First-principles data

ScHf3 (P63/mmc, hexagonal), (10-10) surface, 11.1 Å thin film
functional: DFT (PBE)
surface energy σ: 1.6 J/m²

Ni3Pd5Ag2Cu2In4 (Cm)
functional: SevenNet-0 (machine-learned potential)
incompressibility: 129 GPa